DFT results

Ni₂Ir₂S₅ (#13) by r2SCAN+rVV10 -> enthalpy of formation -0.49 eV atom⁻¹
BaWC₂ (#1) by r2SCAN+rVV10 -> enthalpy of formation 0.03 eV atom⁻¹
CoRhZrTe₆ (#163) by r2SCAN+rVV10 -> enthalpy of formation -0.46 eV atom⁻¹
BaSn₂ (#166) by DFT (r2SCAN) -> enthalpy of formation -0.64 eV atom⁻¹
NaCaSb (#62) by DFT (r2SCAN) -> enthalpy of formation -0.93 eV atom⁻¹
Ba₂Sn (#225) by DFT (r2SCAN) -> enthalpy of formation -0.72 eV atom⁻¹
Mn₄CoGe (#131) by DFT (r2SCAN) -> enthalpy of formation -0.15 eV atom⁻¹
ZnAl₂SiO₆ (#63) by DFT (r2SCAN) -> enthalpy of formation -2.89 eV atom⁻¹
ZnAl₂B₂ON₄ (#4) by DFT (r2SCAN) -> enthalpy of formation -1.38 eV atom⁻¹
Zr₃TaN₄ (#221) by DFT (r2SCAN) -> enthalpy of formation -1.68 eV atom⁻¹
MnFePd₂ (#123) by DFT (r2SCAN) -> enthalpy of formation -0.25 eV atom⁻¹
Be2GeON2 (I-4m2) by DFT (r2SCAN) -> enthalpy of formation -1.45 eV atom⁻¹
Rh₄SbTe₃ (#1) by DFT (r2SCAN) -> enthalpy of formation -0.41 eV atom⁻¹
CrRh₃O₆ (#7) by r2SCAN+U -> enthalpy of formation -1.30 eV atom⁻¹
Sr₅C₂Te (#44) by DFT (r2SCAN) -> enthalpy of formation -0.51 eV atom⁻¹
Ti4MoC2N3 (P63/mmc) by DFT (r2SCAN) -> enthalpy of formation -1.40 eV atom⁻¹